First-principles data

EtI adsorbed on amorphous SiO2 with 4.1 F per nm², coverage 0.69 × 10¹⁴ cm⁻², molecular state | r2SCAN+rVV10 (remark: not checked against measurements; one small patch, and a learned potential made the glass; the surface is metastable, as it has a lower form) | adsorption energy (negative if bound) -0.47 eV